Computed values

According to r2SCAN+rVV10, the etch step (*O)SiF3 + HF(g) + H2O(g) → *OH + H2O(g) + SiF4(g) (HF breaking the last Si-O back bond, with H2O as the proton's relay; once the site has reacted with 2 HF) on amorphous SiO<sub>2</sub> surface with 4.1 OH nm⁻² (site with one Si atom initially bonded to three F (1.56, 1.57, 1.57 Å) and one O (1.60 Å), 1.45 nm² surface cell) (remark: one patch of a glass that a learned potential made; one site of one small amorphous model; the surface is metastable, as it has a lower form) has a new O–H bond length in the product of 0.97 angstrom. According to ωB97M-V//ωB97X-D3(BJ), the gas-phase Br-loss channel [GeClBr]⁺ → [GeCl]⁺ + Br (remark: not checked against measurements) has a dissociation energy D_0 of 0.83 eV. According to ωB97M-V//ωB97X-D3(BJ), the gas-phase dissociation FeCl2(CO)2⁻ → FeCl(CO)2⁻ + Cl (remark: not checked against measurements; spin-contaminated) has a dissociation energy D_0 of 4.02 eV. At the HISS level, near-interfacial V_O in an amorphous HfO<sub>2</sub>/InGaZn<sub>4</sub>O<sub>7</sub> bilayer, both layers amorphous (2.9 Å into the amorphous InGaZn4O7 from interface 2, total charge +1, reaction: H in the O vacancy → the vacancy + H on a nearby anion) (remark: one path at one site in one model; an end point may not be fully relaxed; may include a change elsewhere in the stack; not checked against measurements) shows a reaction energy (negative = exothermic) of 0.52 eV. According to HSE06 on r2SCAN+rVV10 geometries, a freestanding HfO<sub>2</sub> membrane with (001) faces and 6 cation layers, derived from the tetragonal P42/nmc polymorph (Miller indices referred to a 3.6 × 3.6 × 5.2 Å cell, 1 HF adsorbed per 25 Å² surface cell on each side) (remark: not checked against measurements; the film left that phase as it relaxed, and what it became depends on the search; sensitive to the arrangement of H) has a magnitude of the vacuum-level step across the film of 0.23 eV. According to transition-state theory on ωB97M-V//r2SCAN+rVV10, SnCl4 adsorbed on a-Al<sub>2</sub>O<sub>3</sub> with a surface OH coverage of 7.2 per nm² (1.11 nm² surface unit cell, gas-phase pressure of 10 Pa) (remark: not checked against measurements; one patch of a glass that a learned potential made; the slab has a lower form) has a log10 θ<sub>mol</sub>,eq (fractional, non-reactive) at 250 °C of 0.0. At the transition-state theory on HSE06-D3(BJ)//r2SCAN+rVV10 level, the reaction N-[C3H7Cl2Si]* + MoO2Cl2 → N-MoOCl2(O[C3H7Cl2Si])* at a full inhibitor layer of trichloro(propyl)silane (bound by Si(nPr)Cl3 + H* → SiC3H7Cl2* + HCl; 2.6 per nm²), less one molecule per cell, on amorphous Si3N4 with 4.3 NH2 and 4.3 NH per nm² (1.16 nm² cell, gas at 10 Pa) (remark: not checked against measurements; an unconfirmed saddle; its edge-sharing tetrahedra may be unusually reactive; one patch of a glass that a learned potential made; the product can fall back, so it assumes a further step that takes 1 s; the slab has a lower form; with estimated vibrations) shows a log10 of the net rate per site in s⁻¹ at 250 °C, ignoring competing reactions of -13.5, a log10 of the net rate per site in s⁻¹ at 400 °C, ignoring competing reactions of -10.6 and a log10 of the net rate per site in s⁻¹ at 550 °C, ignoring competing reactions of -10.4. At the HISS level, a regular In-O bond near the interface of amorphous HfO2 on amorphous In3GaZn2O8 (2.3 Å into the amorphous In3GaZn2O8 from interface 1, total charge 0, reaction: among the atoms of In-O + HF, a step that breaks O-H and forms O-H) (remark: one path at one site in one model; not checked against measurements) shows a reaction energy (negative = exothermic) of 0.47 eV.